In3PAsSb [P-4m2], Mg substituting for In (next to 2 As and 2 P), 1/12 substitution
functional: SCAN+rVV10
remark: doubtful: it includes the strain energy of another functional's geometry
substitutional energy: -0.16 eV

Ga3Co2V [P4/mmm], Hg substituting for Ga (13-fold site), 1/12 substitution
functional: SOGGA
remark: doubtful: it includes the strain energy of another functional's geometry
substitutional energy: 1.42 eV

chalcopyrite cadmium silicon arsenide [I-42d], Au substituting for Cd, 1/10 substitution
functional: r²SCAN+D3(BJ)-ATM
substitutional energy: 1.14 eV

Cu2ZnSnSe4 [I-42m], W substituting for Cu, 1 in 8
functional: r2SCAN meta-GGA
substitutional energy: 3.33 eV

Co9YSi2 [I4_1/amd], Mn substituting for Co (12-fold site), 1/18 substitution
functional: DFT (PBEsol)
substitutional energy: -0.17 eV

Al2CaB2O7 [R32], Ge substituting for Al, 1/8 substitution
functional: MACE-MPA-0 (machine-learned potential)
substitutional energy: 4.94 eV

In2CuCo [P6/mmm], Pb substituting for In (next to 6 Cu), 1/18 substitution
functional: MACE-MPA-0 (machine-learned potential)
substitutional energy: 0.50 eV

CoRh2LaB [P2/m], Zn substituting for Co, 1/6 substitution
functional: PET-OMat-S (machine-learned potential)
substitutional energy: 0.03 eV

Ga3In3S2Te4 [Cm], Se substituting for S (site 1 of 2), 1/6 substitution
functional: HSE06+D3(BJ)
substitutional energy: 0.16 eV

RhFe4Nb [F-43m], Hf substituting for Nb, 1/4 substitution
functional: DFT (PBEsol)
substitutional energy: -0.37 eV

BaB2VO6 [R-3], Hg substituting for B, 1/8 substitution
functional: r²SCAN+rVV10
substitutional energy: 7.39 eV

NaFr2AsBr6 [Fm-3m], P substituting for As, 1/4 substitution
functional: OFR2
substitutional energy: 0.76 eV